DFT results

1. α-AgVO3 (C2/c): r2SCAN vibrational frequency with the highest IR intensity 661 cm⁻¹, maximum IR mode intensity 1790 km/mol, infrared intensity sum 4172 km/mol, highest polar longitudinal optical phonon frequency 944 cm⁻¹
2. K₄UO₁₀P₂ (P4₂/nmc, no. 137): r2SCAN vibrational frequency with the highest IR intensity 865 cm⁻¹, maximum IR mode intensity 4357 km/mol, infrared intensity sum 10960 km/mol, highest polar longitudinal optical phonon frequency 1140 cm⁻¹
3. V₂O₃F (Cmcm, no. 63): r2SCAN+U and HSE06 vibrational frequency with the highest IR intensity 728 cm⁻¹, maximum IR mode intensity 1600 km/mol, infrared intensity sum 6236 km/mol, highest polar longitudinal optical phonon frequency 917 cm⁻¹
4. HfS₂ (R-3m, no. 166): r2SCAN+rVV10 and r2SCAN vibrational frequency with the highest IR intensity 156 cm⁻¹, maximum IR mode intensity 1770 km/mol, infrared intensity sum 1846 km/mol, highest polar longitudinal optical phonon frequency 328 cm⁻¹
5. Cs₃Sb₂Br₉ (P-3m1, no. 164): r2SCAN+rVV10 and r2SCAN vibrational frequency with the highest IR intensity 126 cm⁻¹, maximum IR mode intensity 859 km/mol, infrared intensity sum 2394 km/mol, highest polar longitudinal optical phonon frequency 206 cm⁻¹
6. V₃HfO₉ (Cc, no. 9): r2SCAN+U and HSE06 vibrational frequency with the highest IR intensity 725 cm⁻¹, maximum IR mode intensity 2539 km/mol, infrared intensity sum 22374 km/mol, highest polar longitudinal optical phonon frequency 1026 cm⁻¹
7. Co-1212 (CoCu₂YSr₂O₇): r2SCAN+U and HSE06 vibrational frequency with the highest IR intensity 613 cm⁻¹, maximum IR mode intensity 959 km/mol, infrared intensity sum 8567 km/mol, highest polar longitudinal optical phonon frequency 717 cm⁻¹
8. Re₂La₃O₁₀ (C2/m, no. 12): r2SCAN and HSE06 vibrational frequency with the highest IR intensity 633 cm⁻¹, maximum IR mode intensity 2656 km/mol, infrared intensity sum 16294 km/mol, highest polar longitudinal optical phonon frequency 777 cm⁻¹
9. IrAlLaO₆ (P-31c, no. 163): r2SCAN and HSE06 vibrational frequency with the highest IR intensity 504 cm⁻¹, maximum IR mode intensity 4081 km/mol, infrared intensity sum 9685 km/mol, highest polar longitudinal optical phonon frequency 752 cm⁻¹
10. Rb₇GdFe₆O₃₄P₈ (P-1, no. 2): r2SCAN+U and HSE06 vibrational frequency with the highest IR intensity 1033 cm⁻¹, maximum IR mode intensity 5630 km/mol, infrared intensity sum 43368 km/mol, highest polar longitudinal optical phonon frequency 1172 cm⁻¹
11. ZrAg₄Se₄ (I-42m, no. 121): r2SCAN+rVV10 and r2SCAN vibrational frequency with the highest IR intensity 269 cm⁻¹, maximum IR mode intensity 354 km/mol, infrared intensity sum 682 km/mol, highest polar longitudinal optical phonon frequency 279 cm⁻¹
12. V₂ZnO₄ (I4₁/a, no. 88): PBEsol+U vibrational frequency with the highest IR intensity 456 cm⁻¹, maximum IR mode intensity 2149 km/mol, infrared intensity sum 5068 km/mol, highest polar longitudinal optical phonon frequency 669 cm⁻¹
13. Ba₂MgB₂O₆ (R-3m, no. 166): r2SCAN vibrational frequency with the highest IR intensity 1228 cm⁻¹, maximum IR mode intensity 4477 km/mol, infrared intensity sum 7830 km/mol, highest polar longitudinal optical phonon frequency 1330 cm⁻¹
14. BaBi2SnS6 (R3): r2SCAN+rVV10 and r2SCAN vibrational frequency with the highest IR intensity 158 cm⁻¹, maximum IR mode intensity 1627 km/mol, infrared intensity sum 8133 km/mol, highest polar longitudinal optical phonon frequency 319 cm⁻¹
15. Ca3In2O6 (Pmc21): r2SCAN vibrational frequency with the highest IR intensity 324 cm⁻¹, maximum IR mode intensity 795 km/mol, infrared intensity sum 7482 km/mol, highest polar longitudinal optical phonon frequency 621 cm⁻¹
16. MoLa₂CaO₆ (P2₁/c, no. 14): r2SCAN+U and HSE06 vibrational frequency with the highest IR intensity 332 cm⁻¹, maximum IR mode intensity 1173 km/mol, infrared intensity sum 9980 km/mol, highest polar longitudinal optical phonon frequency 657 cm⁻¹
17. Sr2Si5N8 (Pmn21): r2SCAN vibrational frequency with the highest IR intensity 800 cm⁻¹, maximum IR mode intensity 2612 km/mol, infrared intensity sum 18056 km/mol, highest polar longitudinal optical phonon frequency 1182 cm⁻¹
18. GaAgGeS₄ (I-4, no. 82): r2SCAN vibrational frequency with the highest IR intensity 333 cm⁻¹, maximum IR mode intensity 844 km/mol, infrared intensity sum 1972 km/mol, highest polar longitudinal optical phonon frequency 411 cm⁻¹
19. La3Au3Sb4 (I-43d): r2SCAN+rVV10 and r2SCAN vibrational frequency with the highest IR intensity 129 cm⁻¹, maximum IR mode intensity 596 km/mol, infrared intensity sum 1080 km/mol, highest polar longitudinal optical phonon frequency 153 cm⁻¹
20. RuAsTe (P2₁/c, no. 14): r2SCAN vibrational frequency with the highest IR intensity 249 cm⁻¹, maximum IR mode intensity 425 km/mol, infrared intensity sum 1438 km/mol, highest polar longitudinal optical phonon frequency 317 cm⁻¹
21. Cd₃MgS₄ (P-43m, no. 215): r2SCAN+rVV10 and r2SCAN vibrational frequency with the highest IR intensity 251 cm⁻¹, maximum IR mode intensity 1347 km/mol, infrared intensity sum 2382 km/mol, highest polar longitudinal optical phonon frequency 369 cm⁻¹
22. B1 PbSe: r2SCAN+rVV10 and r2SCAN vibrational frequency with the highest IR intensity 44 cm⁻¹, maximum IR mode intensity 1205 km/mol, infrared intensity sum 1205 km/mol, highest polar longitudinal optical phonon frequency 148 cm⁻¹; vs measured: zone-centre LO phonon 133 cm⁻¹ (NaCl type, 300 K)
23. Ba₂SiTe₄ (P2₁/m, no. 11): r2SCAN+rVV10 and r2SCAN vibrational frequency with the highest IR intensity 355 cm⁻¹, maximum IR mode intensity 351 km/mol, infrared intensity sum 1220 km/mol, highest polar longitudinal optical phonon frequency 370 cm⁻¹
24. Al₃SmPb₂O₈ (Pn-3m, no. 224): r2SCAN vibrational frequency with the highest IR intensity 336 cm⁻¹, maximum IR mode intensity 4530 km/mol, infrared intensity sum 9698 km/mol, highest polar longitudinal optical phonon frequency 945 cm⁻¹
25. InBaAsO (Pmc2₁, no. 26): r2SCAN+rVV10 and r2SCAN vibrational frequency with the highest IR intensity 300 cm⁻¹, maximum IR mode intensity 493 km/mol, infrared intensity sum 1992 km/mol, highest polar longitudinal optical phonon frequency 517 cm⁻¹
26. CoTiV4O12 (C2): r2SCAN+U and HSE06 vibrational frequency with the highest IR intensity 767 cm⁻¹, maximum IR mode intensity 3840 km/mol, infrared intensity sum 29785 km/mol, highest polar longitudinal optical phonon frequency 993 cm⁻¹
27. MgSrGe (Pnma, no. 62): r2SCAN vibrational frequency with the highest IR intensity 234 cm⁻¹, maximum IR mode intensity 194 km/mol, infrared intensity sum 1084 km/mol, highest polar longitudinal optical phonon frequency 258 cm⁻¹
28. HgC4N3H5Cl2 (P21/m): r2SCAN+rVV10 and r2SCAN vibrational frequency with the highest IR intensity 3519 cm⁻¹, maximum IR mode intensity 1239 km/mol, infrared intensity sum 4831 km/mol, highest polar longitudinal optical phonon frequency 3533 cm⁻¹
29. MgSc2Te4 (Fd-3m): r2SCAN+rVV10 and r2SCAN vibrational frequency with the highest IR intensity 174 cm⁻¹, maximum IR mode intensity 2004 km/mol, infrared intensity sum 3186 km/mol, highest polar longitudinal optical phonon frequency 276 cm⁻¹
30. NiSbF₅ (P-1, no. 2): r2SCAN+U and HSE06 vibrational frequency with the highest IR intensity 340 cm⁻¹, maximum IR mode intensity 273 km/mol, infrared intensity sum 1979 km/mol, highest polar longitudinal optical phonon frequency 570 cm⁻¹
31. MoOCl3 (P21/c): r2SCAN+U+rVV10 and HSE06 vibrational frequency with the highest IR intensity 342 cm⁻¹, maximum IR mode intensity 210 km/mol, infrared intensity sum 900 km/mol, highest polar longitudinal optical phonon frequency 1058 cm⁻¹
32. NiS₂C₂N₂ (C2/m, no. 12): r2SCAN+rVV10 and HSE06 vibrational frequency with the highest IR intensity 2186 cm⁻¹, maximum IR mode intensity 1467 km/mol, infrared intensity sum 1779 km/mol, highest polar longitudinal optical phonon frequency 2214 cm⁻¹